Simulation summary

formula	symmetry	system	functional	remark	result
ScRuGa5	P4/mmm, tetragonal	-	r²SCAN	-	density of states within about 0.4 eV of the Fermi level 0.348 states/eV per atom
FeMoO4	F-43m	As substituting for O, 1 in 16	optB88-vdW+U	-	density of states within about 0.4 eV of the Fermi level 0.065 states/eV per atom; spin polarisation near the Fermi level -55.05 %; largest spin moment on one atom 3.727 μB
ordered Ge0.125Si0.875	R-3m, rhombohedral	point defect Sb_Si (next to 6 Si), 1 out of 28	SG4	-	density of states within about 0.4 eV of the Fermi level 0.448 states/eV per atom
MoSi2-type Ti2Pd	-	point defect Si_Ti, 1 out of 18	GGA-PBEsol	-	density of states within about 0.4 eV of the Fermi level 0.792 states/eV per atom
YScGa	P4/nmm, tetragonal	point defect Sm_Y, 1 out of 8	GGA-PBEsol	doubtful: the cells may be in different spin or electronic states, so their differences needn't come from the stated change	density of states within about 0.4 eV of the Fermi level 1.410 states/eV per atom; net spin moment of the cell 12.94 μB
Ti2WCu	P4/mmm, tetragonal	point defect O_i^0, 32-atom host supercell	HSE	-	density of states within about 0.4 eV of the Fermi level 0.682 states/eV per atom
ε-Fe5Al8	-	-	LDA	-	density of states within about 0.4 eV of the Fermi level 0.607 states/eV per atom; spin polarisation near the Fermi level -44.94 %; largest spin moment on one atom 1.648 μB
AgPd4Sn	F-43m	-	GAM	-	density of states within about 0.4 eV of the Fermi level 0.637 states/eV per atom
MgIrRhAl	F-43m, cubic	point defect Ir_Rh^0, 32-atom host supercell	HISS	-	density of states within about 0.4 eV of the Fermi level 0.216 states/eV per atom
Mg2ScTi3S8	R-3m, rhombohedral	point defect V_Ti^0, 28-atom host supercell	N12	-	density of states within about 0.4 eV of the Fermi level 0.390 states/eV per atom
MgRuAs	Pnma, orthorhombic	point defect V_As^0, 24-atom host supercell	r2SCAN-L	-	density of states within about 0.4 eV of the Fermi level 0.468 states/eV per atom
Cu6Zn5Al	C2/m	-	r²SCAN	-	density of states within about 0.4 eV of the Fermi level 0.221 states/eV per atom
InGa7N7As	Pm, monoclinic	point defect V_N^0 (site 5 of 7), 32-atom host supercell	HSE	-	density of states within about 0.4 eV of the Fermi level 0.096 states/eV per atom
ordered HfSe1.75Te0.25	P3m1, trigonal	-	rev-vdW-DF2	doubtful: the average over energy may be far from the value at the Fermi level itself, and can even change the other way	density of states within about 0.4 eV of the Fermi level 0.187 states/eV per atom
Ti4CrCN4	R-3m, rhombohedral	-	mBEEF	-	density of states within about 0.4 eV of the Fermi level 0.353 states/eV per atom; spin polarisation near the Fermi level -15.21 %; largest spin moment on one atom 2.599 μB
Fe5Ag2Pt2Ni	Pmm2, orthorhombic	-	GAM	-	density of states within about 0.4 eV of the Fermi level 0.739 states/eV per atom; spin polarisation near the Fermi level -63.78 %; largest spin moment on one atom 3.059 μB
PdAl2	Pnma, orthorhombic	point defect Ga_Al (10-fold site), 1 out of 16	MS-B86bl	-	density of states within about 0.4 eV of the Fermi level 0.214 states/eV per atom
PdHF6	C2/m, monoclinic	point defect V_F^0 (2-fold site), 32-atom host supercell	rev-vdW-DF2	-	density of states within about 0.4 eV of the Fermi level 0.670 states/eV per atom
Pd13Tl9	P-3m1, trigonal	point defect V_Pd^0 (site 3 of 4), 44-atom host supercell	HSE	-	density of states within about 0.4 eV of the Fermi level 0.296 states/eV per atom
Sc2CuSi3	Fmmm, orthorhombic	point defect Lu_Sc (next to 2 Cu and 10 Si), 1 out of 12	GGA-PBEsol	-	density of states within about 0.4 eV of the Fermi level 0.347 states/eV per atom
YCu2Zn3	P6/mmm, hexagonal	-	optB88-vdW	-	density of states within about 0.4 eV of the Fermi level 0.452 states/eV per atom
HfZr2Ti4N7	R3m	B substituting for N (site 7 of 7), 14.3% B	rev-vdW-DF2	-	density of states within about 0.4 eV of the Fermi level 0.384 states/eV per atom
FeCoNiAl	F-43m, cubic	-	HSE12s	-	density of states within about 0.4 eV of the Fermi level 0.105 states/eV per atom; spin polarisation near the Fermi level 90.88 %; largest spin moment on one atom 3.653 μB
ZnB2CrO6	R-3	-	r2SCAN+rVV10	doubtful: the average over energy may be far from the value at the Fermi level itself, and can even change the other way	density of states within about 0.4 eV of the Fermi level 0.200 states/eV per atom; spin polarisation near the Fermi level 99.19 %
LaAgIn5	P4/mmm, tetragonal	point defect V_In^0 (11-fold site), 28-atom host supercell	vdW-DF-cx	-	density of states within about 0.4 eV of the Fermi level 0.468 states/eV per atom
MnFe4Co6Ge	Imm2, orthorhombic	-	GGA-PBEsol	-	density of states within about 0.4 eV of the Fermi level 0.764 states/eV per atom; spin polarisation near the Fermi level -40.77 %; largest spin moment on one atom 3.081 μB; energy of mixing from Mn5Co6Ge and Fe5Co6Ge in the Immm structure 1.089 meV/atom
Pd3B	Pnma	-	HSE12	-	density of states within about 0.4 eV of the Fermi level 0.248 states/eV per atom
LaCuO3	R-3c	Ga substituting for Cu, 1 in 8	r2SCAN+SOC	-	density of states within about 0.4 eV of the Fermi level 0.259 states/eV per atom
Ba2Ag4BiAs3	P-4m2, tetragonal	point defect Kr_i^0, 30-atom host supercell	MS-PBEl	-	density of states within about 0.4 eV of the Fermi level 0.258 states/eV per atom
Hf5AgSn3	P6_3/mcm, hexagonal	point defect Hf_Sn^0, 36-atom host supercell	r2SCAN-L	-	density of states within about 0.4 eV of the Fermi level 0.707 states/eV per atom
Sr2Cu4GeAs3	P-4m2, tetragonal	point defect N_i^0, 30-atom host supercell	r²SCAN	-	density of states within about 0.4 eV of the Fermi level 0.299 states/eV per atom
Sr3MgAl8	R3m	-	LAK	doubtful	density of states within about 0.4 eV of the Fermi level 0.497 states/eV per atom